DFT results

HSE06 ΔSCF on r²SCAN+rVV10 geometries gives a C atom (in C6H20HfN3O3Zr; bonded to 3 H and N; one of 6 alike) of the adsorbed product of the step Hf-O-H* + Zr(NMe2)4 → Hf-O-Zr(NMe2)3* + HNMe2 (earlier: HfCl4 binds at O-H and loses Cl as HCl, then H2O replaces the grafted group's Cl with OH, releasing HCl (three times)) on α-cristobalite SiO2(101) with 4.9 single silanols per nm² (coverage 0.61 per nm²) (remark: not checked against measurements; the product may have lower forms) a ΔBE C 1s vs. isolated Zr(NMe2)4 molecule (C bonded to 3 H and N, 8-atom average) of -0.13 eV.
r²SCAN molecular dynamics gives the recoil ejection of HfBr from the surface of rearranged form of bare monoclinic HfO2(001), then modified (O replaced by 2 Br: 0.9 per nm²) (kick along the outward normal to the group HfBr as a whole with ligands that it shared with its neighbours, which has 4 Hf-O and 1 Hf-Br bonds to the surface and whose Hf lies 1.93 Å below the highest atom, 1.06 nm² cell at 0 K, one trajectory after a recoil of 22.05 eV) an ejection angle from the surface normal as the HfBrO₂ clears the surface of 39 °, a lateral KE of the ejected HfBrO₂ as it comes clear of 1.47 eV, a kinetic energy of the HfBrO₂ group about its centre of mass as it comes free of 0.81 eV, a lattice kinetic energy as the departing HfBrO₂ clears the slab of 2.81 eV and a maximum substrate atom displacement at the moment of HfBrO₂ escape of 0.55 Å.
BEEF-vdW on rev-vdW-DF2 geometries predicts that an ordered monolayer of the amine C8H19N (R-NH2 → RNH2*, R = octyl) on bare Rh(111) surface (remark: not checked against measurements; a small difference, which magnifies errors) has a reaction energy per additional molecule as coverage goes from 4.02 to 4.60 nm⁻² (negative if favourable) of -0.4 eV and a reaction energy per additional molecule as coverage goes from 4.60 to 5.36 nm⁻² (negative if favourable) of -1.4 eV.
HSE06-D3(BJ)//r²SCAN+rVV10 gives the etch step CH3F(g) → CH3 (on 1 O) + F (on 1 Al), with the surface's O-Al and O-Al formed, and O-Al parted (CH3F breaking its C-F bond) on bare amorphous Al2O3 (1.11 nm² cell) (remark: not checked against measurements; one patch of a glass that a learned potential made) an energy change on adsorption of the intact reactant (negative if bound) of -0.83 eV and a reaction energy from separated reactants to product of -2.05 eV.
HSE06 on r²SCAN geometries predicts that an O atom (bonded to 1 In and 2 Ga; 2.72 Å from the defect) at an O vacancy holding two H (charge +2; as one H on metal and a hydroxyl; the missing O was bonded to 3 Ga; nearest metals Ga at 1.8 Å, Ga at 2.3 Å, Ga at 2.7 Å, Ga at 3.0 Å and Ga at 3.0 Å) in amorphous In-Ga-O with In:Ga = 1:2 (remark: such values missed their lab check; a learned potential made the glass) has a NQCC C_Q for ¹⁷O of 4.67 MHz.
HSE gives a Mg–Zn defect pair (Mg_Al–Zn_Al) in wurtzite aluminium nitride (P6₃mc) (charge -1, spin 1/2, about Cs symmetry, nucleus: N with 4 Al at 1.88 to 1.90 Å, 2.95 Å from the atom with the most spin, mean of 2 alike) a nitrogen-14 hyperfine interaction tensor eigenvalue closest to zero of 0.20 MHz, a ¹⁴N A-tensor eigenvalue of intermediate magnitude of 0.23 MHz, an A(¹⁴N) principal value (largest in magnitude) of 4.84 MHz and a core contribution to A_iso(¹⁴N) of -1.40 MHz.